DFT results

AlN (aluminum nitride), complex of a beryllium substitutional on aluminum and a germanium substitutional on aluminum, charge +1, spin 1/2, about C1 symmetry, nucleus: N with 3 Al at 1.88 to 1.89 Å, with the most spin by r2SCAN on HSE06 geometries (remark: in a test radical the isotropic part was over 25% off the all-electron value) → ¹⁴N isotropic hyperfine coupling constant 42.8 MHz, dipolar hyperfine coupling T of ¹⁴N (A∥ = A_iso + 2T) 34.1 MHz